Calculated properties

At the DFT-PBEsol level, Fe segregant at the coincidence interface between Mo(110) and β-Si3N4(0001) (1.05 nm² of interface per solute atom, surface cell ratio 15:2, relative rotation 19.5°, residual Si3N4 strain 3.6% / 1.5%) (remark: the same calculation in r2SCAN missed its lab check; an idealized interface, with no sites tried inside the Si3N4; the fracture surfaces are metastable; the parted face has a broken bond, near which the guest sits; includes a transfer of charge that parted faces wouldn't have) shows a Rice-Wang change in work of separation per solute atom, solute on the Si3N4 fracture surface (negative if embrittling) of -0.05 eV. At the HSE06 on r2SCAN geometries level, a Zn atom (with a share of the trapped electrons; neighbours O at 1.92, 1.99 and 2.13 Å; nearest metal Zn at 2.39 Å; 1.83 Å from the defect) at an O vacancy with one H 3.9 Å away (charge -1; as H on metal; the missing O was bonded to 1 In and 3 Zn; the metals nearest to the vacant site are Zn at 1.5 Å, Zn at 1.7 Å, Zn at 1.8 Å, Zn at 2.6 Å and Zn at 2.9 Å) in amorphous In-Zn oxide (In:Zn = 1:3) (remark: such values missed their lab check; a learned potential made the glass; metals trap two of the electrons, and in HSE06 such forms are almost never as stable as charge +1) shows a ⁶⁷Zn C_Q of 25.1 MHz and a ηQ of 0.67. At the rev-vdW-DF2 level, a heterobilayer of HfSSe over GaSe, AbbA CbA stacked, with the HfSSe layer's S, Hf and Se planes in that order going up (stacking listed bottom to top, anions in uppercase, layers strained to a common in-plane lattice constant) (remark: not checked against measurements) shows an electrostatic potential step Δφ across the slab (vacuum above minus below) of -47.9 mV, an interlayer C-mode frequency (rigid-layer approximation) of 14.2 cm^-1 and an out-of-plane rigid-layer mode frequency of 26.9 cm^-1. According to LAK on r2SCAN geometries, the 36 Ga atoms in amorphous Ga-Zn oxide (Ga:Zn = 1:1) (defect-free, quenched sample 5) (remark: such values missed their lab check; a learned potential made the glass) has a mean absolute ⁷¹Ga NQCC (C_Q) over all Ga nuclei of 16.0 MHz, a magnitude of the ⁷¹Ga quadrupole coupling constant C_Q averaged over the 32 atoms with 4 O nearest neighbors of 16.0 MHz and a magnitude of the ⁷¹Ga quadrupole coupling constant C_Q averaged over the 4 atoms with 5 O nearest neighbors of 15.5 MHz. At the RPBE//r2SCAN+rVV10 level, the reaction O-GaEt2* + H2O2 → O-GaEt(OEt)* + H2O (oxidant's insertion; following O-H* + GaEt3 → O-GaEt2* + C2H6; the grafted Ga is bonded to one O and one OH of the surface) on α-cristobalite SiO2(101) with 4.9 single silanols per nm² (1.63 nm² cell) (remark: not checked against measurements; a higher saddle may lie on the way; the saddle covers only a later part of the step; the saddle covers only part of the step) shows a reverse barrier from the adsorbed products of 0.15 eV. According to transition-state theory on RPBE//r2SCAN+rVV10, the etch step (*Si)3SiBr + HCl(g) → (*Si)2SiBrCl + *SiH (HCl breaking the Si-Si back bond) on hydrogen-terminated silicon (111) with one Si-H bond per top-layer atom (cell area 1.15 nm²) (remark: r2SCAN+rVV10 missed its lab check on barriers; a higher saddle may lie on the way; a lower path may exist; other bonds change too) has a log10 of the reaction rate per free site in s⁻¹ from the gas phase at 1 Torr and 25 °C of -37.1, a log10 of the reaction rate per free site in s⁻¹ from the gas phase at 1 Torr and 250 °C of -20.0 and a log10 of the reaction rate per free site in s⁻¹ from the gas phase at 1 Torr and 600 °C of -10.8. At the LAK on r2SCAN geometries level, a Ga atom (bonded to 4 O at 1.81 to 1.93 Å) in amorphous gallium-zinc oxide (5:1 Ga:Zn) (quenched structure 4, no defects) (remark: such values missed their lab check; a learned potential made the glass) shows a NQCC C_Q for Ga-71 of 19.7 MHz. According to DFT-HSE06, substitutional Zn on the Al site neighboring an O vacancy in α-Al2O3 (R-3c, rhombohedral) (charge +2, spin 1/2, about C1 symmetry, nucleus: O with 4 Al at 1.87 to 1.96 Å, 3.77 Å from the atom with the most spin) has a ¹⁷O HFC principal value Aii (lowest in magnitude) of 0.38 MHz, a ¹⁷O HFC principal value Aii (second largest in magnitude) of 0.51 MHz, a ¹⁷O principal hyperfine coupling constant (largest in magnitude) of -11.9 MHz and a core correction A1c to the ¹⁷O Fermi-contact hyperfine coupling of 3.35 MHz.